Computed values

compound  space group  functional  volume [Å³ per atom]
hexagonal intermetallic ZrAuGa  P6_3/mmc  LDA  17